First-principles data

Calculations on trichloro(cyclopentadienyl)hafnium adsorbed on a full inhibitor layer of acetic acid (bound by AcOH + OH* → C2H3O2* + H2O; 6.7 per nm²) on non-crystalline HfO2 with 6.7 surface OH groups per square nanometer (lateral cell area 1.19 nm², under 10 Pa of gas) with transition-state theory on optB88-vdW//r²SCAN+rVV10 (remark: not checked against measurements; one patch of a glass that a learned potential made; with estimated vibrations) yield a log10 θeq of the intact molecule at 250 °C, neglecting reactions of -5.0.
With transition-state theory on optB88-vdW//r²SCAN+rVV10, we obtain for bis(1-dimethylamino-2-propoxo)nickel adsorbed on non-crystalline SiO2 with 4.1 surface OH groups per square nanometer (lateral cell area 1.45 nm², under 10 Pa of gas) (remark: not checked against measurements; one patch of a glass that a learned potential made; the slab has a lower form) a log10 θeq of the intact molecule at 250 °C, neglecting reactions of 0.0.
Calculations on HfCl4 adsorbed on a full inhibitor layer of aniline (bound by aniline → C6H6N* + ½ H2; 4.5 per nm²), less one molecule per cell, on bare TiN(100) surface (lateral cell area 1.78 nm², under 10 Pa of gas) with transition-state theory on r²SCAN+rVV10 (remark: not checked against measurements; with estimated vibrations) yield a log10 θeq of the intact molecule at 250 °C, neglecting reactions of -7.4.